SOGGA11 gives tetragonal BaAgZn6 (P4/mmm) a volume of 22.4 Å³/atom.